{"compound": "vacant O site near the boundary between non-crystalline ZrO2 and non-crystalline Al2O3", "system": "0.0 Å into the amorphous Al2O3 from interface 1, at a site bonded to 2 Al + 1 Zr", "method": "r2SCAN meta-GGA", "remark": "one site in one model; shallow levels aren't counted; a lower structure may be missing", "stable charge state q at EF = EV (amorphous ZrO2) [e]": 2, "stable charge q with the Fermi energy at the amorphous ZrO2 conduction-band edge [e]": 0.00}
{"compound": "vacant O site near the boundary between non-crystalline ZrO2 and non-crystalline SiO2", "system": "3.0 Å into the amorphous ZrO2 from interface 2, at a site bonded to 4 Zr", "method": "r2SCAN meta-GGA", "remark": "one site in one model; shallow levels aren't counted; a lower structure may be missing", "stable charge state q at EF = EV (amorphous ZrO2) [e]": 2, "stable charge q with the Fermi energy at the amorphous ZrO2 conduction-band edge [e]": 0.00}